## CdNiC$_2$O$_6$ (space group R$\bar{3}$, No. 148), neutral vacancy on the C sublattice (VC), 40 atoms per supercell
GGA-PBEsol results
calculated max. energy gap near E$_F$: 0.317 eV
calculated energy gap between occupied and unoccupied states: 0.000 eV

## InAl5P6 (space group C222)
HSE results
calculated max. energy gap near E$_F$: 2.326 eV
calculated energy gap between occupied and unoccupied states: 2.326 eV

## SrSeO$_3$ (space group Pnma, No. 62), Sb atom occupying a Se lattice site (SbSe), Sb doping level: 12.5%
sX-LDA results
calculated max. energy gap near E$_F$: 2.383 eV
calculated energy gap between occupied and unoccupied states: 1.350 eV
total spin moment m$_s$ of the cell: 1 μB
maximum local spin moment: 0.334 μB

## CaAgAsO$_4$ (space group I$\bar{4}$, No. 82), neutral Ag-on-As antisite defect (AgAs), 28 atoms per supercell
evGW0@PBEsol results
remark: doubtful
calculated max. energy gap near E$_F$: 1.679 eV

## Na$_5$InS$_4$ (space group P2$_1$/m, No. 11)
DD-r²SCANH results
calculated max. energy gap near E$_F$: 4.237 eV
calculated energy gap between occupied and unoccupied states: 4.237 eV

## NbVO5 (space group Pnma), In substituting for V, 1 in 4
r²SCAN+rVV10 results
remark: doubtful: the moment doesn't fit the electron count, so bands are partly filled on this k-mesh
calculated max. energy gap near E$_F$: 1.974 eV
calculated energy gap between occupied and unoccupied states: 0.000 eV

## Cd$_6$SnSi$_5$P$_9$As$_3$ (space group P1, No. 1), near configuration
HSE results
calculated max. energy gap near E$_F$: 1.917 eV
calculated energy gap between occupied and unoccupied states: 1.917 eV
energy of the pair relative to the two isolated defects: 0.032 eV

## NaZnP (space group P6$_3$/mmc, No. 194), Al atom occupying a Zn lattice site (AlZn), 1 out of 8
HSE results
remark: doubtful: a missing or small moment may come from starting with too little spin, or none
calculated max. energy gap near E$_F$: 1.312 eV
total spin moment m$_s$ of the cell: 0.000 μB
maximum local spin moment: 0.000 μB

## scheelite-type BaWO$_4$ (space group I4$_1$/a, No. 88)
DD-r²SCANH results
calculated max. energy gap near E$_F$: 7.884 eV
calculated energy gap between occupied and unoccupied states: 7.884 eV

## Ca$_3$NbN$_3$ (space group Cmcm, No. 63), neutral vacancy on the Ca sublattice (VCa) (5-fold site), 28 atoms per supercell
r²SCAN+D3(BJ) results
remark: doubtful: the moment doesn't fit the electron count, so bands are partly filled on this k-mesh
calculated max. energy gap near E$_F$: 0.399 eV
calculated energy gap between occupied and unoccupied states: 0.000 eV

## LiCaSb (space group Pnma, No. 62)
r²SCAN results
calculated max. energy gap near E$_F$: 0.985 eV
calculated energy gap between occupied and unoccupied states: 0.985 eV

## NaBC (space group P6$_3$/mmc, No. 194), Si atom occupying a B lattice site (SiB), 1 out of 18
HSE results
calculated max. energy gap near E$_F$: 1.388 eV
calculated energy gap between occupied and unoccupied states: 0.000 eV